Calculated properties

TaMoSSe<sub>3</sub> [No. 156], S-site As (next to 3 Mo), site fraction 1/6
functional: MACE-MPA-0 (machine-learned potential)
remark: doubtful: it includes the strain energy of another functional's geometry
energy of substitution: 1.5 eV

HfTiSSe3, V substituting for Ti in a sheet, 1 in 6
functional: r²SCAN
energy of substitution: 1.7 eV

Ba4Ti3O10 [Fmm2], H substituting for O (site 2 of 4), 1 in 20
functional: SevenNet-0+D3(BJ) (machine-learned potential)
energy of substitution: 3.9 eV

delafossite CuInO<sub>2</sub>, In-site Gd, site fraction 1/7
functional: PBEsol
energy of substitution: -4.4 eV